CaNi₂Si₂ (I4/mmm) | PET-OMAD-S (machine-learned potential) | bulk modulus: 108 GPa
CuAl (P6₃/mmc) | DFT-r2SCAN | bulk modulus: 123 GPa
ScGaAl₂N₄ (R3m) | PET-OMat-S (machine-learned potential) | bulk modulus: 222 GPa
GaBP₂ (P4̄m2) | DFT-PBEsol | bulk modulus: 117 GPa
TiSiC₂ (R3m), +2% uniaxial strain along [1-100] | DFT-PBEsol | bulk modulus: 182 GPa
Y₄SeS₃ (Pm3̄m) | DFT-PBEsol | bulk modulus: 100 GPa
Ag | DFT-PBEsol | bulk modulus: 120 GPa; vs measured: bulk modulus 105 GPa (adiabatic)
NiCu₂Zn (P4/mmm) | PET-OMAD-S (machine-learned potential) | bulk modulus: 158 GPa
zinc-blende GaP (F-43m) | DFT-PBEsol | bulk modulus: 85 GPa; vs measured: bulk modulus 87.4 GPa (zincblende, EXAFS)
RbLuS₂ (R3̄m) | PET-OMAD-S (machine-learned potential) | bulk modulus: 42 GPa
Ca₂PBr (R3̄m) | PET-OMat-S (machine-learned potential) | bulk modulus: 34 GPa
LuBi₂O₄Cl (P4/mmm) | DFT-PBEsol | bulk modulus: 81 GPa
AuCu3-type YIn₃ | DFT-PBEsol | bulk modulus: 63 GPa
RbK₃F₄ (Pm3̄m) | PET-OMAD-S (machine-learned potential) | bulk modulus: 32 GPa
Co₄GeSi₃ (R3) | PET-OMAD-S (machine-learned potential) | bulk modulus: 214 GPa
CuNiAl3 (P3m1) | PET-OMat-S (machine-learned potential) | bulk modulus: 120 GPa